{"formula": "Sn2CdO2Br2", "sg": "C2/m", "case": "two-dimensional structure, 1-layer", "xc": "r2SCAN-L", "VBM depth below vacuum [eV]": 5.92}
{"formula": "CsRbAu2S4", "sg": "P4/m", "xc": "PET-MAD-S 1.6 (machine-learned potential)", "mean atomic volume [Å^3/atom]": 28.2}